Formula, Space group, System, Functional, Remark, Result
"hydroxylated α-Al2O3(0001), with 15.3 bridging OH per nm²", -, "reaction OH* + aniline → NHPh* + H2O (surface group's replacement), 1.37 nm² cell", ωB97M-V//r2SCAN+rVV10, not checked against measurements; a higher saddle may lie on the way; a lower path may exist; the product isn't quite the equation's, "activation barrier from the adsorbed state 3.00 eV; ΔETS with reactants at infinite separation as reference 2.27 eV; barrier for the back reaction of the adsorbed products 0.84 eV; max(Ej − Ei) over all states i and later states j of the reaction path, including the desorbed state 3.40 eV"
hafnon (HfSiO4), -, carbon interstitial defect (C(i)), DD-RSH-CAM, a lower state may be missing; this method missed its lab check, q_max (stable charge states) 4 e; q_min (lowest stable charge state) -2 e
As in place of one Ru atom 0.2 Å below the Ru/Si-terminated CsCl-type RuSi(110) surface, -, As relaxes off the site, r2SCAN+rVV10 on rescaled rev-vdW-DF2 geometries, "the same calculation in rev-vdW-DF2 missed its lab check on pure metals; metastable, as the impurity lies lower away from the site", "ΔE_sub (As from AsH3(g) − 3/2 H2(g), Ru to Ru(s)) 0.87 eV; impurity segregation energy, E(this site) − E(same site type 4.2 Å deep) -3.56 eV"
InAs (F-43m) with Te on 3.12% of the As sites (5.6×10²⁰ cm⁻³), -, "periodic array of neutral dopants, at the undoped r2SCAN+rVV10 lattice, no spin-orbit coupling", TASK on r2SCAN geometries, not checked against measurements, "ratio of doped to pristine band group velocity at the Fermi level, with supercell folding corrected for 1; Bloch spectral weight of the unfolded band at the Fermi level EF 99 %; tellurium admixture in the band at the Fermi energy 1.8 %; wavefunction weight of the undoped band on the replaced atom at kF 1.3 %"
"P42/nmc tetragonal Hf0.5Zr0.5O2, Pb on 9.38% of cation sites, compensating O vacancies on 4.69% of O sites", -, "stress-free, one quasi-random Zr15Hf14Pb3O61 cell", r2SCAN+rVV10, "the tetragonal cell is distorted, and is tetragonal only on average", effective coordination number (ECN) of Pb 6.0; mean bond distance of Pb to its bonded neighbours 2.471 Å; effective coordination number (ECN) of Hf 6.4; mean bond distance of Hf to its bonded neighbours 2.119 Å; effective coordination number (ECN) of Zr 6.7; mean bond distance of Zr to its bonded neighbours 2.153 Å
one Cr atom on free-standing monolayer GaSe with one Se vacancy in the upper face, -, -, HSE06+rVV10 on r2SCAN+rVV10 geometries, "not checked against measurements; a trap on the path costs more to leave; from below, a trap on the path costs more to leave; the highest hop lies on one face, not in the crossing; leaving the opening costs more", "Eb(top→bottom) through the sheet, referenced to the landing site 1.25 eV; through-sheet diffusion barrier from below, starting at the landing site 0.46 eV"
gas-phase dissociative electron attachment e⁻ + AsH2(SMe) → AsH(SMe)⁻ + H, -, -, ωB97M-V//ωB97X-D3(BJ), not checked against measurements, thermodynamic threshold (T = 0 K) 1.50 eV
amorphous In2O3, -, "In atom (bonded to 6 O; 3.88 Å from the defect) at interstitial H (charge +1; as a hydroxyl; nearest metals In at 2.5 Å, In at 2.6 Å, In at 2.9 Å, In at 3.1 Å and In at 3.3 Å)", DFT-r2SCAN, "such values missed their lab check, which had only other elements; a learned potential made the glass; the structure isn't a minimum in HSE06", ¹¹⁵In NMR quadrupolar coupling parameter C_Q -111 MHz; electric field gradient asymmetry parameter 0.38
amorphous indium-gallium oxide (1:1 In:Ga), -, "In atom (bonded to 6 O at 2.12 to 2.39 Å), defect-free, quenched sample 2", HSE06 on r2SCAN geometries, "such values missed their lab check, which had only other elements; a learned potential made the glass; the sign means little, as η is near 1", ¹¹⁵In NMR quadrupolar coupling parameter C_Q 199 MHz
HfZrO4 (hafnium zirconium oxide), P-1, "nitrogen interstitial defect (N(i)), an ordered alloy", DD-RSH-CAM, a lower state may be missing; the guest may have taken a host atom's site; this method missed its lab check, (−1/−3) CTL above the VBM 4.40 eV; (−1/−3) CTL below the CBM 2.12 eV
amorphous In-Ga-Zn oxide (In:Ga:Zn = 2:2:1), -, "Ga atom (bonded to 4 O at 1.80 to 1.86 Å) (the lower in coupling of 2 such), defect-free, quenched sample 2", LAK on r2SCAN geometries, "such values missed their lab check; a learned potential made the glass; the sign means little, as η is near 1", ⁷¹Ga QCC (C_Q) -13.9 MHz
HfNiGe (hafnium nickel germanide), Pnma, "r2SCAN structure, axes b < a < c", DFT-HSE06, "its Fermi surface is small, so slight doping could change this greatly", "ρ₀λ product along a (constant mean free path approximation) 251 ×10⁻¹⁶ Ω m²; ρ₀λ product along b (constant mean free path approximation) 99.5 ×10⁻¹⁶ Ω m²; c-axis ρ₀λ figure of merit in the constant-mean-free-path approximation 193 ×10⁻¹⁶ Ω m²; resistivity × mean free path (constant MFP, based on direction-averaged conductivity) 156 ×10⁻¹⁶ Ω m²"
ScHCp2 adsorbed on Al/Sc-terminated Al3Sc(111), -, -, r2SCAN+rVV10//rev-vdW-DF2, the same calculation in rev-vdW-DF2 missed its lab check, formation energy E_f with respect to solid scandium and gaseous CH4 and H2 8.79 eV
bare TiSi2 (C54) (001), -, "MoO2Cl2 adsorbed on a full inhibitor layer of trimethoxy(propyl)silane (bound by Si(nPr)(OMe)3 → SiC5H13O2* + CH3O*; 1.3 per nm²), 1.57 nm² cell", transition-state theory on rev-vdW-DF2//r2SCAN+rVV10, not checked against measurements; the slab has a lower form; with estimated vibrations, Arrhenius activation energy for molecular desorption (400 °C) 4.29 eV; log10(k_des/s⁻¹) for molecular desorption at 250 °C -22.1; log10(k_des/s⁻¹) for molecular desorption at 400 °C -12.9; log10(k_des/s⁻¹) for molecular desorption at 550 °C -7.0
Pca2₁ HfO2 with 6.25% Ce on the cation sites, -, "(111) film at +1% biaxial strain, one quasi-random Hf30Ce2O64 cell, lowest unconstrained path found for polarization reversal in 32 formula units", DFT-PBEsol, not checked against measurements, ferroelectric switching barrier 58.3 meV per formula unit
amorphous InGaZnO4, -, "In atom (neighbours O at 2.08, 2.09, 2.11, 2.17 and 2.28 Å; H at 2.02 Å; nearest metal Ga at 2.99 Å; 2.02 Å from the defect) at an O vacancy holding two H (charge +1; as two H on metals; the missing O was bonded to 3 In and 1 Zn; nearest metals Zn at 1.7 Å, In at 2.3 Å, In at 2.3 Å, In at 2.5 Å and Zn at 3.0 Å)", HSE06 on r2SCAN geometries, a learned potential made the glass; the structure isn't a minimum in HSE06; this method's Ga and In couplings were 30 to 70% too small in two measured radicals; the isotropic part lacks core polarization; this form is never the stable one in HSE06, ¹¹⁵In isotropic hyperfine coupling constant -139 MHz; A_min(¹¹⁵In) (hyperfine principal value of smallest magnitude) -111 MHz; ¹¹⁵In HFCC (intermediate-magnitude principal component) -150 MHz; ¹¹⁵In hyperfine interaction along the principal axis of strongest coupling -154 MHz
the gas-phase dissociative ionization e⁻ + Zn(OH)(Me-amd) → Zn(Me-amd) + OH⁺ + 2 e⁻, -, "Me-amd: N,N'-dimethylacetamidinato", ωB97M-V//ωB97X-D3(BJ), not checked against measurements, thermodynamic threshold (T = 0 K) 17.24 eV
all-amorphous HfO2-on-In3GaZn2O8 stack, -, mean line of the regular O atoms inside the amorphous In3GaZn2O8 in a stack, PBEsol on HSE06 geometries, one small model of the interface, SD of the initial-state O 1s CLS over atomic sites 0.30 eV
(-111)-oriented monoclinic HfO2 after surface hydroxylation (2.3 × 10¹⁴ terminal and 2.3 × 10¹⁴ bridging OH groups/cm²), -, "surface Hf atom (bonded to 6 O, and to S of the adsorbate; 1.8 Å below the adsorbate-free surface's top heavy atom) beside intact adsorbed H2S, coverage 0.76 per nm²", PBEsol ΔSCF on r2SCAN+rVV10 geometries, "its lab check passed, but had no case like this; less sure for a transition metal in a compound", ΔBE(Hf 4f7/2) vs. the substrate peak 0.10 eV
the gas-phase dissociation RhCl(CO) → RhCl + CO, -, -, r2SCAN-D4//ωB97X-D3(BJ), not checked against measurements; a ground state's spin is unsure, "bond strength (BDE, 0 K) 2.37 eV"
Cu, Fm-3m, "hydrogen interstitial defect (H(i)), most stable site, H next to 6 Cu, H taken from H2 gas", PBEsol on rescaled r2SCAN geometries, -, E_sol (no ZPE) 0.29 eV; solution energy with zero-point vibrational energy (ZPVE) evaluated at the r2SCAN level 0.30 eV
(Cp)* → CHCHCHCHCH* step on the Co(0001) surface, -, -, r2SCAN+rVV10//rev-vdW-DF2, not checked against measurements, energy of reaction with all species adsorbed separately 0.16 eV
WC (tungsten carbide), P-6m2, "freestanding [2-1-10]-oriented nanowire, 1.21 nm in diameter,, 32 atoms per repeat, as W16C16, 300 K, current along the wire", PBEsol + non-self-consistent spin-orbit coupling on rescaled r2SCAN geometries, "not checked against measurements; functionals differ widely on its moments; its moments gain little, and may vanish with more k-points; run without spin, though it may be magnetic", "ballistic Landauer conductance 6.83 G₀; ballistic conductance normalised to cross-sectional area 0.466 ×10¹⁵ S/m²; ratio of ballistic conductance per cross-sectional area to that of the bulk 1.56; conductivity ratio σ/σ_bulk assuming equal, constant relaxation times 1.08"
second transition state in the aqueous cleavage of the Si-Si bond of Si(SiH3)F2-SiH3 (a cluster model of silicon) by water (helped by F⁻), -, "3 further explicit waters, etchant at 1 mol/L, associative path; at this point: Si-Si breaks", B3LYP-D4/C-PCM, -, Si–Si_LG distance (LG: leaving group) 3.747 Å; imag. freq. (abs. value) 141 cm-1